Task: estimate the PET-OMat-S (machine-learned potential) result for Ni2In in P-3m1.
Answer: E_form -0.04 eV/atom

Q: What does HLE17 give for Eu2STe in Pmc2_1?
A: The maximum spin magnetic moment on a single atom is 6.586 μ_B.

Task: estimate the r2SCAN result for VGe2 in P6_222 (+1% (0001) biaxial strain).
Answer: strain energy 2.476 meV/atom and mean in-plane normal stress in the tension-positive convention 3.038 GPa

Q: What does PBEsol give for Au8Ag3 in C2/m (+3% biaxial strain in the (001) plane, other dimensions held)?
A: The calculated band gap Eg is 0.00 eV.

Task: estimate the LDA result for Sc2GeTe in P3m1 (P3m1 order with 25% unlike pairs) (remark: doubtful: it includes the strain energy of another functional's geometry).
Answer: ΔE vs. P63/mmc order 136.5 meV/atom

Task: estimate the HSE06 result for K2NaBi in P6_3/mmc.
Answer: elastic modulus C33 25.08 GPa, elastic modulus C44 7.57 GPa, νH 0.224, longitudinal sound velocity vl (polycrystalline) 2.837 km/s, transverse acoustic velocity vT in polycrystalline form 1.691 km/s and elastic Debye temperature θD 163.2 K

Task: estimate the MS-B86bl result for CeLi2Au3 in P4/mmm.
Answer: electronic DOS in a window of about ±0.2 eV centered on the Fermi energy 0.929 states/eV per atom

Q: What does CHGNet 0.3.0 (machine-learned potential) give for cubic CsPbCl3 in Pm-3m (-0.5% (001) biaxial strain)?
A: The strain energy is 0.303 meV/atom and the mean in-plane normal stress in the tension-positive convention is -0.262 GPa.

Task: estimate the r2SCAN result for Zr5PtFe4 in P4/mmm (spins alternating (100) planes).
Answer: magnetic moment per atom 0.00 μ_B/atom

Task: estimate the LDA result for SrSbO3 in C2/m (remark: doubtful: it includes the strain energy of another functional's geometry).
Answer: E_form -2.36 eV/atom

Task: estimate the HSE12 result for Ta2Re in I4/mmm.
Answer: lowest Γ-point phonon frequency excluding acoustic modes (imaginary reported as negative) 165.0 cm⁻¹

Q: What does r²SCAN+rVV10 give for Ta8In in I4/mmm?
A: The electronic DOS in a window of about ±0.2 eV centered on the Fermi energy is 0.908 states/eV per atom.